Simulation summary

We ran DFT (r2SCAN) on rhombohedral MoMg3O6 in R-3 and found that its high-frequency dielectric constant is 4.31.
We ran DFT (r2SCAN) on orthorhombic ScLaS3 in Pnma and found that its high-frequency dielectric constant is 7.15, its min ω_opt(Γ) is 55 cm-1, its highest optical phonon frequency for q → 0 including the nonanalytic term is 388 cm-1 and its mean polar phonon frequency is 161 cm-1.
When orthorhombic ZrGe2O6 in Pbcn is calculated with DFT (r2SCAN), the high-frequency dielectric constant is 4.46, the min ω_opt(Γ) is 100 cm-1, the highest optical phonon frequency for q → 0 including the nonanalytic term is 830 cm-1 and the mean polar phonon frequency is 289 cm-1.
When K3V5O14 in P31m is calculated with r2SCANh, the high-frequency dielectric constant is 3.80, the min ω_opt(Γ) is 65 cm-1 and the highest optical phonon frequency for q → 0 including the nonanalytic term is 1086 cm-1.
We ran HSE06, on the structure from r2SCAN on orthorhombic VCa3O6 in Cmc2_1 and found that its high-frequency dielectric constant is 5.67.
When orthorhombic NbTl3O4 in Imm2 is calculated with r2SCANh, the high-frequency dielectric constant is 4.58, the min ω_opt(Γ) is 21 cm-1 and the highest optical phonon frequency for q → 0 including the nonanalytic term is 843 cm-1.
We ran r2SCANh on thortveitite-type cadmium diarsenate in C2/m and found that its high-frequency dielectric constant is 3.25, its min ω_opt(Γ) is -32 cm-1 and its highest optical phonon frequency for q → 0 including the nonanalytic term is 1019 cm-1.
When orthorhombic molybdic oxide (MoO3) in Pbcn is calculated with DFT-PBEsol, the high-frequency dielectric constant is 6.19, the min ω_opt(Γ) is -19 cm-1 and the highest optical phonon frequency for q → 0 including the nonanalytic term is 1017 cm-1. In the lab, MoO3 (Pnma) shows an electronic permittivity of 5.31.
When TlSe-type thallium indium telluride is calculated with DFT (r2SCAN), the high-frequency dielectric constant is 11.22.
We ran r2SCANh on rhombohedral calcium carbodiimide (CaCN2) in R-3m and found that its high-frequency dielectric constant is 3.11, its min ω_opt(Γ) is 250 cm-1 and its highest optical phonon frequency for q → 0 including the nonanalytic term is 2249 cm-1.
We ran HSE06, on the structure from r2SCAN+U on monoclinic V4CrFe3O16 in P2/m and found that its high-frequency dielectric constant is 4.71.
When CaAl2Si6O16 in P1 is calculated with DFT (r2SCAN), the high-frequency dielectric constant is 2.31, the min ω_opt(Γ) is 45 cm-1 and the highest optical phonon frequency for q → 0 including the nonanalytic term is 1260 cm-1.
When triclinic Bi4O7 in P-1 is calculated with hybrid DFT (HSE06), the high-frequency dielectric constant is 5.42, the min ω_opt(Γ) is 44 cm-1, the highest optical phonon frequency for q → 0 including the nonanalytic term is 684 cm-1 and the mean polar phonon frequency is 71 cm-1.
When rhombohedral ZrMnO3 in R3c is calculated with HSE06, on the structure from r2SCAN, the high-frequency dielectric constant is 4.37.
We ran DFT (r2SCAN) on trigonal Zn4MgO5 in P3m1 and found that its high-frequency dielectric constant is 3.95, its min ω_opt(Γ) is 35 cm-1, its highest optical phonon frequency for q → 0 including the nonanalytic term is 648 cm-1 and its mean polar phonon frequency is 401 cm-1.
We ran PBE0 on monoclinic BiTlF4 in P2_1/m and found that its high-frequency dielectric constant is 3.28, its min ω_opt(Γ) is -60 cm-1 and its highest optical phonon frequency for q → 0 including the nonanalytic term is 404 cm-1.
We ran B3LYP on rhombohedral BeZn3S4 in R3m and found that its high-frequency dielectric constant is 5.08, its min ω_opt(Γ) is 62 cm-1 and its highest optical phonon frequency for q → 0 including the nonanalytic term is 616 cm-1.
When monoclinic Ba2O5Se in C2/m is calculated with r2SCAN0, the high-frequency dielectric constant is 2.82, the min ω_opt(Γ) is 45 cm-1 and the highest optical phonon frequency for q → 0 including the nonanalytic term is 971 cm-1.
We ran HSE06, on the structure from r2SCAN+U on SrCu3Sn4O12 in Im-3 and found that its high-frequency dielectric constant is 4.28.
When tetragonal Al3AgAs2Te2 in P-4m2 is calculated with HSEsol, the high-frequency dielectric constant is 7.84, the min ω_opt(Γ) is 36 cm-1 and the highest optical phonon frequency for q → 0 including the nonanalytic term is 387 cm-1.
We ran r2SCANh on monoclinic In2Ce2Ba4O11 in Pm and found that its high-frequency dielectric constant is 4.23, its min ω_opt(Γ) is 34 cm-1 and its highest optical phonon frequency for q → 0 including the nonanalytic term is 715 cm-1.
We ran B3LYP on Zn2SiS4 in I-4 and found that its high-frequency dielectric constant is 4.99, its min ω_opt(Γ) is 103 cm-1 and its highest optical phonon frequency for q → 0 including the nonanalytic term is 541 cm-1.
We ran r2SCAN0 on CaLu2O4 in Pnma and found that its high-frequency dielectric constant is 3.61, its min ω_opt(Γ) is 38 cm-1 and its highest optical phonon frequency for q → 0 including the nonanalytic term is 688 cm-1.
When Cr3MoO6 in R3 is calculated with HSE06, on the structure from r2SCAN+U, the high-frequency dielectric constant is 5.82.